Simulation summary

## bixbyite In2O3, Va_In–F_i center, 6-coordinate In site, mean In–O bond length 2.19 Å, spin-only moments 2 μB (charge 0) and 1 μB (charge -1)
HISS + one-dimensional multiphonon theory with HSE06 coupling results
remark: the same atoms are lower as another defect; one charge is never the lowest (negative U); from an extrapolated curve; other routes probably dominate; such values missed their lab check badly, and real capture can be far faster
direct multiphonon capture cross-section at 300 K (electron capture at charge 0): 5.9e-18 cm²

## HfZrO4 (No. 7), Va_O–H_i center, on the O sublattice with 1 Hf and 2 Zr neighbours, average bond length 2.11 Å, total magnetization 1 μB for q = -2 and 0 μB for q = -3
DD-r2SCAN + one-dimensional multiphonon theory with HSE06 coupling results
remark: such values missed their lab check badly, and real capture can be far faster
direct multiphonon capture cross-section at 300 K (electron capture at charge -2): 6.1e-19 cm²

## α-Al2O3 (R-3c), C on O's site next to a vacancy of O, net spin 0 μB at charge +2 and 1 μB at charge +1, in a metastable form at charge +2
r2SCAN + one-dimensional multiphonon theory with HSE06 coupling results
remark: a lower electronic state was found; the carrier changes its orbital on the way; one vibration describes it poorly; such values missed their lab check badly, and real capture can be far faster
direct multiphonon capture cross-section at 300 K (hole capture at charge +1): 5.2e-21 cm²

## wurtzite GaN (No. 186), Ge_Ga–Va_Ga center, μ_tot(q = 0) = 2 μB, μ_tot(q = -1) = 1 μB
HISS + one-dimensional multiphonon theory with HSE06 coupling results
remark: from an extrapolated curve; other routes probably dominate; such values missed their lab check badly, and real capture can be far faster
direct multiphonon capture cross-section at 300 K (hole capture at charge -1): 1.1e-18 cm²